Calculated properties

rhombohedral potassium tungsten fluoride (KWF7) (#160) by PBE → calculated band gap 4.32 eV
tetragonal Ta-Co compound Ta5Co3 (#140) by PBE → magnetic moment 0.00 Bohr magnetons per atom
Rb4Fe3Cl12 (I4/mmm) by r2SCAN+U+rVV10 → ρ 3.18 g/cc, energy relative to competing phases -5 meV atom⁻¹
orthorhombic rubidium scandium titanium oxide (RbScTi2O6) (#63) by r²SCAN → ρ 3.70 g/cc, E_coh 6.39 eV per atom
orthorhombic hafnium rhodium palladium silicide (Hf2RhPd2Si2) (#55) by PBE → heat of formation -0.89 eV per atom
beta-silicon(IV) bromide by r2SCAN+D4 → lattice energy (E_latt) 52.8 kJ/mol
Ag2HgBr4 (Cmmm) by HSE06 → calculated band gap 1.78 eV
tetragonal Ba-Al compound BaAl4 (#139) by r²SCAN → average volume per atom 23.6 Å³ per atom
AlTi3N4 (Pm-3m) by r²SCAN → average volume per atom 9.3 Å³ per atom
monoclinic ClMnO2Sb (#14) by r²SCAN → average volume per atom 17.4 Å³ per atom
cubic lutetium iridium carbide (LuIrC) (#198) by PBE → magnetic moment 0.00 Bohr magnetons per atom
orthorhombic vanadium(III) orthophosphate (#63) by r2SCAN+U → Li intercalation capacity 175 mAh/g, average lithium insertion voltage 2.41 V
tetragonal potassium yttrium tetrafluoride (KYF4) (#141) by PBE → magnetic moment 0.00 Bohr magnetons per atom
monoclinic lanthanum gadolinium iron silicide (LaGdFeSi2) (#12) by PBE → magnetic moment 0.00 Bohr magnetons per atom
triclinic bismuth nickel oxide (Bi2Ni6O11) (#2) by r2SCAN+U → average volume per atom 11.3 Å³ per atom
rhombohedral manganese silver oxide (MnAg4O2) (#166) by r²SCAN → magnetic moment 0.00 Bohr magnetons per atom